compound, symmetry, functional, enthalpy of formation [eV atom⁻¹]
Ba2GaSnAs, P21/m, DFT-PBEsol, -0.77